Calculated properties

r2SCAN+rVV10 run on LiTaWO6 (space group R3) finished: bulk elastic modulus = 98 GPa
r2SCAN run on Sc6MnRu5 (space group Immm) finished: enthalpy of formation = -0.54 eV/atom